DFT results

Task: estimate the DFT (r2SCAN) result for a Σ = 13, (431)[-111] symmetrical tilt boundary in f.c.c. Ag (remark: not checked against measurements).
Answer: work of separation 1.63 J/m²

Task: estimate the RPBE result for the (21-33) twin grain boundary in AlB2-structure TiB2 (remark: not checked against measurements).
Answer: work of separation 2.76 J/m²